Simulation summary

compound; symmetry; case; method; remark; result
(1 0 0) Cd2Zn3S2Se3 surface; Imm2; 4.0 Å slab; HSE; -; "mean nearest-neighbour distance 2.378 Å; vertical distance between the film's topmost and bottommost nuclei 3.085 Å; min. internuclear distance 2.247 Å"
(11-20) CoPdNi4 surface; P3m1; 3.8 Å slab; HSE; doubtful: it includes the strain energy of another functional's geometry; surface energy 1.5 J m-2
(1 1 0) Fe2Al surface; I41/amd; 3.8 Å slab; HISS; doubtful; work function 4.0 eV
aluminum thiophosphate (AlPS4); C2/m; neutral sulfur-site vacancy (1-fold site), 48-atom cell, μ_i = μ_i(pure element); r2SCAN+D3(BJ); -; defect formation energy 2.2 eV
(1 0 0) K2NiF4-type C2S surface; -; 7.1 Å slab; HSEsol; -; computed bandgap 3.9 eV
AgCu2Cl4; P-42m; neutral Ag vacancy, 28-atom cell; GGA-PBEsol; -; "mean density of states in a window of roughly ±0.4 eV centred on E_F 0.993 states/eV per atom; electron spin polarization in an energy window around E_F -21.06 %; total spin moment per cell 3.272 μ_B; maximum local spin moment 0.244 μ_B"
Al2NP; Cm; -; r2SCAN+D4; -; electron effective mass 0.41 m0
(1 0 0) Au2Ag2SnBi surface; I4mm; 4.1 Å slab; r²SCAN; -; work function 3.7 eV
YPdGa2; Cmcm; -; r²SCAN; -; mean density of states in a window of roughly ±0.4 eV centred on E_F 0.389 states/eV per atom
TiNbSe; P4/nmm; sheet, 2 layers; rVV10; -; mean density of states in a window of roughly ±0.2 eV centred on E_F 0.662 states/eV per atom
YScZnIn; F-43m; -; r²SCAN; -; lattice parameter along the a axis 7.127 Å
VMnCoSi; F-43m; Nb substituting for V, 1 in 8; BEEF-vdW; doubtful: it includes the strain energy of another functional's geometry; substitutional energy 0.6 eV
ScTiP; P4/nmm; neutral Ti-on-P antisite, 48-atom cell; r²SCAN; -; mean density of states in a window of roughly ±0.4 eV centred on E_F 0.801 states/eV per atom
Ga4As3Sb; Pmm2; neutral arsenic-site vacancy (site 2 of 2), 32-atom cell, μ_i = μ_i(pure element); r2SCAN+D4; doubtful: it includes the strain energy of another functional's geometry; defect formation energy 3.6 eV
Ba2Cu4Zn5; C2/m; -; r²SCAN; -; formation enthalpy -0.1 eV per atom
(0 0 1) Sr8N4O surface; F-43m; 16.2 Å slab; vdW-DF-cx; -; work function 1.0 eV